Crystal; Case; Theory; Remark; Result
Y2O3 glass; one Ar atom, at one cell's lowest site, centred 1.41 Å from the nearest atom of the undisturbed glass, closest contact Ar to Y 2.78 Å; r²SCAN on r²SCAN+rVV10 geometries; "not checked against measurements; a learned potential made the glass; bonds of the glass change"; solution energy E_sol (gas-phase reference, negative = bound) 1.58 eV
single interstitial Ni atom in a-HfAl2O5; charge 0, mean over cells' lowest sites; HSE06 on r²SCAN geometries; "not checked against measurements; a learned potential made the glass"; solution energy referenced to the isolated Ni atom -1.72 eV